Simulation summary

Within PBE0-D3(BJ)//ωB97X-D3(BJ), the gas-phase ion-pair formation e⁻ + GaMe(Me-amd) → GaMe⁺ + Me-amd⁻ + e⁻ (Me-amd: N,N'-dimethylacetamidinato) (remark: not checked against measurements) is found to have a thermodynamic threshold energy at 0 K of 8.43 eV.
Within r2SCAN on r2SCAN+rVV10 geometries, a Si atom (in C3H9Si; bonded to 3 C, and to O of the surface) of reacted SiHMe3 (split into C3H9Si (on O) and H (on Si)) on surface of dried amorphous SiO₂, with exposed Si atoms under strain and 1.4 free OH per square nanometre (adsorbate coverage of 0.69 per nm²) (remark: one small patch, and a learned potential made the glass; the surface is metastable, as it has a lower form; other products may be lower) is found to have a Si Bader charge (ground state) of 2.90 e, a Bader charge on Si in the core-hole state, including the charge of the hole of 2.25 e and a gain in QTAIM electron population of the adsorbate due to the core hole (exaggerates the charge transfer) of 0.20.
Within r2SCAN-D4//ωB97X-D3(BJ), the gas-phase dissociative electron attachment e⁻ + GeF(NH2)2 → GeF(NH2)⁻ + NH2 (remark: not checked against measurements) is found to have a thermodynamic threshold energy at 0 K of 1.18 eV.
Within HSE06, trivalent Si center back-bonded to two N atoms and one O atom near the Si(001)/Si₂N₂O interface (3.5 Å into the amorphous Si2N2O from interface 1, total charge 0, reaction: Si• + H2O → Si-OH + H) (remark: one path at one site in one model; the released atom ends up bonded, not free; not checked against measurements) is found to have an Ea (forward) of 1.18 eV, an Ea,rev of 1.25 eV and a reaction energy, ΔE of -0.07 eV.